- TaVO4 in Cmmm, no. 65: DFT-PBEsol theoretical band gap Eg 0.00 eV
- α-trisilicon tetranitride, C atom occupying a N lattice site (site 4 of 4), on 1 of 16 sublattice sites: DFT-PBEsol maximum spin magnetic moment on a single atom 0.379 Bohr magnetons
- Ca3MgOF6 in Pmn21, no. 31: DFT (LDA) (remark: doubtful) harmonic mean of the directional hole effective masses 8.369 m₀
- TaNbW2 in P2/m, neutral Nb-on-W antisite, 32-atom cell, from the pure elements: DFT (LDA) (remark: doubtful: it includes the strain energy of another functional's geometry) E_form 0.12 eV
- BaCaF4 in R-3m, (11-20) surface, 6.3 Å film: HSE06@PBE VBM depth below vacuum 8.04 eV
- ordered In0.25Ga0.5Al0.25As in Cm, no. 8: PET-OMAD-S (machine-learned potential) mean atomic volume 24.1 Å³/atom
- BaPbSn2O6 in Amm2, no. 38: DFT-r2SCAN lattice parameter along the a axis 8.213 Å, b-axis length 5.806 Å, length of lattice vector c 5.839 Å
- ordered Hg0.5Zn0.5Te in R3m, no. 160, (11-20) slab, slab thickness = 8.9 Å: HSEsol theoretical minimum direct band gap 1.782 eV
- tripotassium phosphide in P63/mmc, no. 194, (10-11) slab, slab thickness = 8.9 Å: DFT-PBEsol (remark: doubtful: it includes the strain energy of another functional's geometry) specific surface energy 0.29 J/m²
- ordered MoTe0.75S1.25 in P1, no. 1, neutral missing S atom (site 5 of 5), relative to the pure elements, supercell of 24 atoms: PET-MAD-S 1.6+D3(BJ) (machine-learned potential) E_form 3.18 eV
- ordered CdS0.25Se0.75 in P3m1, no. 156, Bi atom occupying a Se lattice site (site 2 of 3), on 1 of 12 sublattice sites: DFT-PBEsol (remark: doubtful: the moment doesn't fit the electron count, so bands are partly filled on this k-mesh) theoretical gap between the highest occupied and lowest unoccupied levels 0.000 eV
- TiSnO4 in I-4m2, no. 119, (1 0 0) slab, slab thickness = 3.8 Å: DFT-PBEsol conduction band minimum below the vacuum level 4.88 eV
- scandium(III) oxide in C2/m, no. 12, (1 0 0) slab, slab thickness = 16.9 Å: DFT-PBEsol specific surface energy 1.05 J/m²
- cadmium monoantimonide in Pbca, no. 61, (0 0 1) slab, slab thickness = 8.5 Å: DFT-r2SCAN specific surface energy 0.32 J/m²
- Hf3SnS8 in P-3m1, no. 164, neutral missing Hf atom (site 2 of 2), relative to the pure elements, supercell of 36 atoms: MACE-MPA-0 (machine-learned potential) (remark: doubtful: it includes the strain energy of another functional's geometry) E_form 9.09 eV
- TaGeSi in Cm, no. 8: DFT (LDA) (remark: doubtful: it includes the strain energy of another functional's geometry) heat of formation -0.36 eV atom⁻¹